RPA@r2SCAN run on NiRu2 in P-3m1 finished: formation energy = 0.14 eV/atom